Calculated properties

Task: estimate the PBEsol result for grain-boundary diffusion of Ti along the (10-12)[1-210] symmetric tilt boundary of hcp Ru (remark: the same calculation in r2SCAN missed its lab check).
Answer: segregation energy from its most stable site in bulk Ru (negative if bound) -0.41 eV

Q: What does RPBE give for C interface diffusion at the Ru(0001) ∥ TiN(111) CSL interface (N termination) (16:13 surface unit cells, twist angle 13.9°, in-plane strain in TiN of 0.3% and 0.3%) (remark: the same calculation in r2SCAN missed its lab check; an idealized interface)?
A: The segregation energy from its most stable site in bulk Ru (negative if bound) is -0.28 eV.

Q: What does RPBE give for Zn diffusion along the coincidence interface of Ru(0001) with O-terminated α-quartz SiO2(0001) (13:4 surface unit cells, twist angle 13.9°, in-plane strain in SiO2 of -0.9% and -0.9%) (remark: the same calculation in r2SCAN missed its lab check; an idealized interface; metastable, as the host can rebuild around the defect)?
A: The segregation energy from its most stable site in bulk Ru (negative if bound) is -1.13 eV.

Task: estimate the r2SCAN result for Mo diffusion along the coincidence interface of Ru(0001) with Si-terminated 3C-SiC(111) (4:3 surface unit cells, twist angle 30°, in-plane strain in SiC of 1.4% and 1.4%) (remark: this method missed its lab check; an idealized interface).
Answer: segregation energy from its most stable site in bulk Ru (negative if bound) -0.43 eV